Calculated properties

- ceria (CeO2) (Fm-3m), Be on Ce's site: r²SCAN distance from the Be atom to its nearest neighbour, O (charge -2) 1.58 Å, displacement of the Be atom from the lattice site (charge -2) 1.19 Å
- B-Nb<sub>2</sub>O<sub>5</sub> (C2/c, no. 15), Be<sub>Nb</sub> center: HSE06 (remark: this charge state isn't settled) distance from the Be atom to its nearest neighbour, O (charge +3) 1.62 Å, displacement of the Be atom from the lattice site (charge +3) 1.62 Å, distance from the Be atom to its nearest neighbour, O (charge +2) 1.53 Å, displacement of the Be atom from the lattice site (charge +2) 1.39 Å, distance from the Be atom to its nearest neighbour, O (charge +1) 1.56 Å, displacement of the Be atom from the lattice site (charge +1) 1.00 Å